First-principles data

Q: What does HSE06-D3(BJ)//r2SCAN+rVV10 give for HfCl4 adsorbed on a full inhibitor layer of butanoic acid (bound by nPrCOOH + OH* → C4H7O2* + H2O; 3.4 per nm²), less one molecule per cell, on amorphous SiO2 with 4.1 OH per 100 Å² of surface (cell footprint 1.45 nm²) (remark: not checked against measurements; one patch of a glass that a learned potential made; the slab has a lower form)?
A: The molecular adsorption energy (negative if bound) is -1.74 eV.

Q: What does optB88-vdW//r2SCAN+rVV10 give for benzaldehyde adsorbed on bare W(110) (1.13 nm² cell) (remark: not checked against measurements)?
A: The molecular adsorption energy (negative if bound) is -3.87 eV.

Task: estimate the r2SCAN+rVV10 result for aniline adsorbed on pristine Cu(111) (cell footprint 0.88 nm²).
Answer: molecular adsorption energy (negative if bound) -1.18 eV

Task: estimate the ωB97M-V//r2SCAN+rVV10 result for tricarbonyl(trimethylenemethane)ruthenium adsorbed on a full inhibitor layer of ethanol (bound by EtOH + OH* → C2H5O* + H2O; 5.4 per nm²) on amorphous Al2O3 with 7.2 OH per nm² (1.11 nm² cell) (remark: not checked against measurements; one patch of a glass that a learned potential made; the slab has a lower form).
Answer: molecular adsorption energy (negative if bound) -0.66 eV

Task: estimate the rev-vdW-DF2//r2SCAN+rVV10 result for Mo(CO)6 adsorbed on a full inhibitor layer of 1-octanethiol (bound by OctSH → C8H17S* + ½ H2; 5.9 per nm²) on bare Mo(110) (1.54 nm² cell) (remark: not checked against measurements).
Answer: molecular adsorption energy (negative if bound) -0.31 eV

Task: estimate the optB88-vdW//r2SCAN+rVV10 result for bis(ethylbenzene)molybdenum adsorbed on a full inhibitor layer of trimethoxy(propyl)silane (bound by Si(nPr)(OMe)3 → SiC5H13O2* + CH3O*; 1.7 per nm²) on clean TiN(100) (cell footprint 1.78 nm²) (remark: not checked against measurements).
Answer: molecular adsorption energy (negative if bound) -0.85 eV

Q: What does optB88-vdW//r2SCAN+rVV10 give for WCl5 adsorbed on a full inhibitor layer of acetylacetone (enol) (bound by Hacac + NH2* → C5H7O2* + NH3; 3.4 per nm²) on a-Si3N4 slab terminated by NH2 (4.3 nm⁻²) and NH (4.3 nm⁻²) (cell footprint 1.16 nm²) (remark: not checked against measurements; one patch of a glass that a learned potential made; the slab has a lower form)?
A: The molecular adsorption energy (negative if bound) is -1.75 eV.

Task: estimate the r2SCAN+rVV10 result for MoO2Cl2 adsorbed on a full inhibitor layer of 3-hexyne (bound by hexyne → C6H9* + ½ H2; 3.2 per nm²), less one molecule per cell, on bare Ru(0001) (1.57 nm² cell) (remark: not checked against measurements).
Answer: molecular adsorption energy (negative if bound) -0.57 eV

Q: What does r2SCAN+rVV10 give for H2O adsorbed on a full inhibitor layer of aniline (bound by aniline + OH* → C6H6N* + H2O; 2.3 per nm²) on hydroxylated monoclinic ZrO2(-111) facet bearing 4.5 bridging OH groups per square nanometer (cell footprint 1.33 nm²) (remark: this method missed its lab check on layers' densities and losses)?
A: The molecular adsorption energy (negative if bound) is -1.00 eV.

Task: estimate the rev-vdW-DF2//r2SCAN+rVV10 result for dichlorobis(cyclopentadienyl)hafnium adsorbed on a full inhibitor layer of acetic acid (bound by AcOH + OH* → C2H3O2* + H2O; 6.7 per nm²) on amorphous HfO2 with 6.7 OH per 100 Å² of surface (cell footprint 1.19 nm²) (remark: not checked against measurements; one patch of a glass that a learned potential made).
Answer: molecular adsorption energy (negative if bound) -0.83 eV